formula & symmetry & case & method & remark & result \\
\hline
LiHg2AlSe4 & I-4 & +1% biaxial strain in the (110) plane & GGA-PBEsol & doubtful & one-third of the trace of the high-frequency dielectric tensor 8.003; polarization-averaged long-wavelength refractive index 2.829 \\
CuHg2BS4 & I-4 & +1.5% [100] uniaxial strain, lateral dimensions fixed & r²SCAN & - & elastic strain energy 1.503 meV/atom; axial stress under uniaxial loading (tensile positive) 1.655 GPa \\